Simulation summary

Task: estimate the r²SCAN+SOC result for a neutral Bi interstitial in Ge3Bi2S6 (R3m) (33-atom cell, from the pure elements) (remark: doubtful: it includes the strain energy of another functional's geometry).
Answer: defect formation energy 0.80 eV

Task: estimate the r²SCAN+SOC result for Ge-site Al (Al_Ge) (site 3 of 3) in ordered Ge0.75Si0.25 (Pmma, no. 51) (1 in 24) (remark: doubtful: it includes the strain energy of another functional's geometry).
Answer: substitution energy 0.54 eV

Q: What does r2SCAN give for PoGa2Se4 (I4/m, no. 87)?
A: The hole mass (harmonic mean over directions) is 0.830 m_e.

Task: estimate the HSE12 result for the (11-20) surface of Ag6Cu (R-3) (11.2 Å film).
Answer: calculated band gap 0.00 eV